Q: What does HSE06 hybrid DFT give for a (11-20)-oriented surface of BrF6K (space group R-3m) (11.5 Å film)?
A: The E_surf is 0.04 J/m^2.

Task: estimate the DFT (PBEsol) result for a (010)-oriented surface of CuSTeY (space group P2_1/c) (3.7 Å film).
Answer: E_surf 0.70 J/m^2

Q: What does optB86b-vdW give for a (0001)-oriented surface of Mg3YZn3 (space group P6_3/m) (11.4 Å film) (remark: doubtful: it includes the strain energy of another functional's geometry)?
A: The E_surf is 1.10 J/m^2.

Task: estimate the DFT (PBEsol) result for a (100)-oriented surface of BaPRuZn (space group P4/nmm) (5.9 Å film).
Answer: E_surf 1.01 J/m^2

Q: What does DFT (PBEsol) give for the (11-20) surface of GaAlSe3 (space group R3c) (9.7 Å film) (remark: doubtful: the cells may differ in a second way, such as a distortion that only some of them made, so their differences needn't come from the stated change)?
A: The E_surf is 0.45 J/m^2.

Q: What does PET-MAD-S 1.6 (machine-learned potential) give for the (10-10) surface of HfTa2Nb2 (space group R-3m) (10.9 Å film)?
A: The E_surf is 2.54 J/m^2.

Q: What does DFT (PBEsol) give for a (100)-oriented surface of Au2PdTi (space group Pmmn) (9.4 Å film)?
A: The E_surf is 1.52 J/m^2.

Q: What does TM give for a (100)-oriented surface of AuY (space group Cmcm) (7.4 Å film) (remark: doubtful: it includes the strain energy of another functional's geometry)?
A: The E_surf is 1.39 J/m^2.

Task: estimate the r2SCAN meta-GGA result for the (10-10) surface of Ca2Pd6As3 (space group P-62m) (6.3 Å film).
Answer: E_surf 1.00 J/m^2

Task: estimate the r2SCAN meta-GGA result for a (100)-oriented surface of EuGe3Ni (space group I4mm) (6.4 Å film).
Answer: E_surf 0.90 J/m^2

Task: estimate the r2SCAN meta-GGA result for a (100)-oriented surface of AlMn5 (space group Cmmm) (3.9 Å film) (remark: doubtful: it includes the strain energy of another functional's geometry).
Answer: E_surf 2.76 J/m^2

Task: estimate the HSE06 hybrid DFT result for a (100)-oriented surface of Cd4MgSe5 (space group I-4) (14.4 Å film).
Answer: E_surf 0.64 J/m^2